Calculated properties

| Crystal | Space group | System | expt. | Method | Result |
|---|---|---|---|---|---|
| Sr2AgInO4 | P4/mmm | - | - | PW91 | enthalpy of formation -1.81 eV/atom |
| Hf1 N2 W1 | P-6m2 | - | - | revTPSS | electronic DOS in a window of about ±0.2 eV centered on the Fermi energy 0.162 states/eV per atom; average electron speed at the Fermi level 2.684 10⁵ m/s |
| Ge1 O4 Si1 | I4_1md | biaxially strained by +1% in the (001) plane | - | CHGNet 0.3.0 (machine-learned potential) | atomic volume 9.0 Å³/atom |
| cubic strontium titanium trioxide | Pm-3m | biaxially strained by -4.5% in the (111) plane | unstrained SrTiO3 (cubic perovskite, Pm-3m): band gap 3.2 eV | DFT (r2SCAN) | calculated bandgap 2.17 eV |